F3Si-OCF2CF3 splitting off CF3COF
functional: ωB97M-V (Psi4, def2-TZVPD)
reaction energy: -0.094 eV

HF attack on (H3C)3Si–OH
functional: CCSD(T) (Psi4, basis: def2-TZVPD)
reaction energy: -0.492 eV